B3 AlAs, S-for-As substitution, charge +1, no free-carrier scattering, 1e20 defects/cm³ | r2SCAN + T-matrix and Boltzmann transport (remark: this method missed its lab check on dopants that give free carriers; the defect's scattering is probably a little low) | lattice thermal conductivity at room temperature with defect scattering from force-constant changes only 82.5 W/(m·K)
gaseous Co(NO), name: nitrosylcobalt | binary-encounter-Bethe (BEB) theory on Hartree-Fock orbitals with an ωB97M-V threshold (remark: not checked against measurements; its ionization threshold is unsure; Hartree-Fock's electronic state may differ from DFT's; a ground state's spin is unsure; spin-contaminated; lacks the spin-orbit correction) | total electron-impact ionization cross section Q_ion(10 eV) 0.333 Å² | total electron-impact ionization cross section Q_ion(12 eV) 0.755 Å² | total electron-impact ionization cross section Q_ion(15 eV) 1.41 Å² | total electron-impact ionization cross section Q_ion(20 eV) 2.44 Å² | total electron-impact ionization cross section Q_ion(30 eV) 4.08 Å² | total electron-impact ionization cross section Q_ion(50 eV) 5.55 Å²
the gas-phase insertion Pt(CH3)2(cod) + SiF2 → Pt(SiF2CH3)(CH3)(cod), cod: 1,5-cyclooctadiene | ωB97X-D3(BJ) | separation in the product of the platinum and carbon atoms whose bond was cleaved 3.55 angstrom | Mayer bond order of the broken Pt-C bond in the product 0.00 | length of the new platinum–silicon bond in the reaction product 2.27 angstrom | BO_Mayer(Pt–Si) of the new bond in the product 0.97 | length of the new silicon–carbon bond in the reaction product 1.86 angstrom | BO_Mayer(Si–C) of the new bond in the product 1.12
gas-phase dissociative ionization e⁻ + MoO(acac) → MoO⁺ + acac + 2 e⁻, acac: acetylacetonato | r2SCAN-D4//ωB97X-D3(BJ) (remark: not checked against measurements; a ground state's spin is unsure) | reaction threshold energy from thermochemistry at 0 K 12.70 eV
gas-phase silylation Rh(EtCp)(CO)2 + SiH4 → Rh(SiH3)(CO)2 + EtCpH, EtCpH: 1-ethylcyclopentadiene | transition-state theory with Eckart tunneling on r2SCAN-D4//ωB97X-D3(BJ) (remark: not checked against measurements; part of the path wasn't followed, so the barrier may be higher) | common logarithm of the high-pressure limiting rate coefficient in cm³ molecule⁻¹ s⁻¹ at 100 °C -30.2 | common logarithm of the high-pressure limiting rate coefficient in cm³ molecule⁻¹ s⁻¹ at 200 °C -26.6 | common logarithm of the high-pressure limiting rate coefficient in cm³ molecule⁻¹ s⁻¹ at 300 °C -24.2 | common logarithm of the high-pressure limiting rate coefficient in cm³ molecule⁻¹ s⁻¹ at 400 °C -22.4
the aqueous equilibrium [Zn(NH2OH)(H2O)5]²⁺ + NH2OH ⇌ [Zn(NH2OH)2(H2O)4]²⁺ + H2O, ligand, in any protonation state: hydroxylamine | r2SCAN-D4/SMD//B3LYP-D4 with 12 explicit outer waters (remark: the same calculation in ωB97M-V/SMD missed its lab check; the method's mean absolute error on like measurements is 1.9 log units) | base-10 logarithm of the binding constant K at 25 °C 4.3
oxygen vacancy in an O-rich Mo(110)/a-SiO2/Mo(110) stack (1.8 additional O per nm²), 5.6 Å from the electrode's outer plane at interface 1, in the amorphous SiO2, at a site bonded to 2 Si, 8.9×10¹³ per cm² | r2SCAN meta-GGA (remark: one site in one model) | q at E_F of the electrode 0.00 e | number of electrons transferred from the defect to the electrode (Bader) -0.10 | shortest Si-Si distance across the vacancy 2.44 angstrom
acid dissociation [As(OH)2(H2O)]⁺ ⇌ [As(OH)3] + H⁺ in water | r2SCAN-D4/SMD//B3LYP-D4 with 12 explicit outer waters (remark: the same calculation in ωB97M-V/SMD missed its lab check; the method's mean absolute error on like measurements is 2.6 log units; a structure keeps a stray imaginary mode) | −log K_a at 25 °C -3.2
reactant complex of the gas-phase reaction Hf(CH3O)(MeCp)2(CH3) + Si(OH)(NH2)3 → Hf(OSi(NH2)3)(CH3O)(MeCp)2 + CH4, singlet; second reactant: a molecular model of a silanol on nitride; surface modeled: silicon nitride | ωB97X-D3(BJ) | entropy with respect to the infinitely separated reactants (298 K, 1 bar) -198.4 J/(mol K) | Σq_Hirshfeld (atoms of reactant 1) 0.07 e
the gas-phase reaction BiEt3 + NH3 → BiEt2(NH2) + C2H6 | r2SCAN-D4//PBE0-D3(BJ) (remark: not checked against measurements; the barrier from the reactants' complex may be much higher) | enthalpy of activation, ΔH‡, at T = 298 K for a single step, with separated reactants as the zero of enthalpy 164.2 kJ mol⁻¹
amorphous HfO2 sandwiched between TaN(001) electrodes with 4.8 additional O atoms/nm², added O atom (bonded to 1 Ta at 1.99 Å and 2 Hf at 2.03 to 2.17 Å; 2.2 Å into the amorphous HfO2 from the electrode's outer plane) at interstitial O (2.2 Å into the amorphous HfO2 from the electrode's outer plane) in a stack | PBEsol ΔSCF on r2SCAN geometries (remark: atoms' shifts narrowly missed their lab check; one small model of the interface; the stack has a lower, rebuilt form; the oxide's binding energies are probably too high) | XPS binding energy of O 1s with respect to the Fermi level, calibrated to a single experimental line 530.53 eV
4H-SiC (P63mc, hexagonal), Co-for-Si substitution, 4H polytype, charge -1, spin 2, on the hexagonal site of Si, about Cs symmetry, nucleus: C with 4 Si at 1.88 to 1.89 Å, 4.77 Å from the atom with the most spin, mean of 2 alike | r2SCAN on HSE06 geometries (remark: the ground state is unsure) | spin-up minus spin-down electron count in the atom's Voronoi cell 0.016 electrons
a-In–Ga–Zn–O with cation ratio In:Ga:Zn = 1:2:1, O atom (bonded to 2 Ga and 1 Zn; 2.96 Å from the defect) at an O vacancy holding one H (charge +1; as H on metal; the missing O was bonded to 3 Ga; nearest metals Ga at 1.9 Å, Ga at 2.3 Å, Ga at 2.3 Å, Zn at 2.5 Å and Ga at 3.4 Å) | LAK on r2SCAN geometries (remark: such values missed their lab check; a learned potential made the glass) | ¹⁷O quadrupolar coupling constant C_Q 2.31 MHz
normal In-O bond near the interface of a-Al2O3 on a-In3GaZn2O8, 1.7 Å into the amorphous In3GaZn2O8 from interface 1, total charge 0, reaction: In-O + H2 → In-H + H-O | RPBE (remark: one path at one site in one model; may include a change elsewhere in the stack; not checked against measurements) | initial-state energy relative to the isolated neutral site and gas-phase H2 1.26 eV
NH2 adsorbed on bare C54-TiSi2(001), coverage 0.64 per nm², intact | r2SCAN+rVV10 (remark: not checked against measurements; the thin slab distorts; the surface is metastable, as it has a lower form) | E_ads (negative for stable adsorption) -3.66 eV
gas-phase reaction Ti(OMe)4(NH3) → Ti(OMe)4 + NH3 | a collision-limit estimate on ωB97M(2)//PBE0-D3(BJ) (remark: not checked against measurements; at the collision or kT/h limit) | log10 of the upper limit to the high-pressure-limit rate constant (s⁻¹) at 400 °C 13.1
intergranular diffusion of Cd along the Σ9 (221)[1-10] symmetric tilt boundary in fcc Cu | DFT (PBEsol) (remark: the same calculation in r2SCAN missed its lab check) | energy penalty for substitutional occupancy by Cd relative to its most stable state there 0.05 eV | energy of the Cd_Cu–v_Cu pair above the most favourable Cd configuration there 0.00 eV | E(Cd interstitial or interstitialcy) − E(most stable Cd state there) 0.90 eV
isolated neutral Y–Ba atom pair, lowest electronic state found, head-on collision, by centre-of-mass energy | scalar-relativistic r2SCAN (remark: not checked against measurements) | minimum approach distance at an energy of 1000 eV 0.706 angstrom | minimum approach distance at an energy of 3000 eV 0.503 angstrom
Si-doped InP (F-43m, 3.1×10²⁰ cm⁻³, 1.56% of In sites substituted), periodic array of neutral dopants, at the undoped r2SCAN+rVV10 lattice, no spin-orbit coupling | LAK on r2SCAN geometries (remark: not checked against measurements) | ΔE_V on doping (host-core aligned) -0.024 eV | unfolded spectral weight of the valence band maximum 97 % | silicon character of the valence band edge 0.1 % | doping-induced conduction band edge shift (aligned at the host cores) -0.093 eV | spectral weight retained by the conduction band edge 90 % | silicon character of the conduction band edge 2.5 %
SiO2 on Si0.5Ge0.5(001) strained to the silicon lattice, Si dangling bond (backed by two Si and one Ge, a centre of the Pb family) with B in place of the Si near the interface, 0.9 Å into the Si0.5Ge0.5 from interface 1 | HISS (remark: one site in one model; not checked against measurements) | passivation reaction energy (negative if exothermic) exchanging atoms with α-rhombohedral B and Si (Fermi level at mid-gap of Si0.5Ge0.5) 0.08 eV
gaseous TeCl, name: tellurium monochloride | PBE0-D3(BJ)//ωB97X-D3(BJ) (remark: not checked against measurements) | vertical ionization potential 8.88 eV | adiabatic IE 8.83 eV | vertical electron affinity 2.13 eV | vertical detachment energy of the anion 2.32 eV
*CH3C(C)CH → *CH2C(C)CH + *H over Ru(10-15) | RPBE//rev-vdW-DF2 | activation energy (E_a) relative to the adsorbed reactant state 0.94 eV
cubic diamond (C), Si–H complex (Si(C)–H(i)), charge +1, C1 symmetry, local vibrational mode: the 2nd highest of 2 | r2SCAN meta-GGA | fractional contribution of the defect's hydrogen atom to the kinetic energy of the mode 0.61 | kinetic energy distribution (KED) fraction for one carbon atom 1.12 Å from the defect's hydrogen 0.17 | kinetic energy distribution (KED) fraction for one carbon atom 1.14 Å from the defect's hydrogen 0.17 | displacement angle θ relative to ⟨110⟩ (defect H) 12 degrees
organosilicate glass (SiCOH) with CH3/Si = 1 (Si22C22O33H66 model), reaction Si-CH3 + H2 → Si-H + CH4 of one molecule with one Si-CH3 bond, at one 1.85 Å bond picked for a low product, with the attacked Si bonded to 3 O and 1 C, and the leaving C to 3 H and 1 Si at angles of 110°, 110° and 113° to the bond | r2SCAN on r2SCAN+rVV10 geometries (remark: the same calculation in r2SCAN+rVV10 missed its lab check on reaction energies; the glass is a bond-switching model) | net reaction energy (zero at infinitely separated molecule and glass, byproduct evolved as free gas, exothermic negative) -0.30 eV